Crystal, Case, Method, Remark, Transition-state Bader charge summed over all atoms of the incoming gas [e], Total Bader charge of the gas-derived atoms in the adsorbed product state [e]
amorphous SiO₂ with a surface F coverage of 4.1 nm⁻², "etch step (*O)2SiF2 + HF(g) → (*O)SiF3 + *OH (HF breaking the Si-O back bond), site: Si, initial bonds: F 1.56 Å, F 1.58 Å, O 1.60 Å, O 1.61 Å, bond broken: 1.61 Å, cell area: 1.45 nm²", r2SCAN+rVV10, "one patch of a glass that a learned potential made; one site of one small amorphous model; the surface is metastable, as it has a lower form; charges from the smooth valence density", -0.09, -0.14